Calculated properties

## OH-terminated α-cristobalite SiO2(101) bearing 4.9 single Si–OH groups per square nanometer, surface O atom (bonded to Si; accepting an H bond from N, accepting 2 H bonds from O; 0.3 Å below the adsorbate-free surface's top heavy atom) beside reacted N,N'-dimethylacetamidine (turned into C4H11N2 (with H from the slab, with no bond to the surface)), adsorption density 0.61 nm⁻²
r2SCAN ΔSCF on r2SCAN+rVV10 geometries results
remark: its lab check passed, but had no case like this; other products may be lower
O 1s core ionization energy (relative to the vacuum level of the surface with no adsorbate, calibrated using one experimental peak): 535.50 eV
O 1s CLS relative to the substrate component: -2.48 eV
O 1s CLS in the initial-state approximation, relative to the substrate peak: -1.80 eV
final-state relaxation term in BE(O 1s) − BE(substrate O 1s): -0.68 eV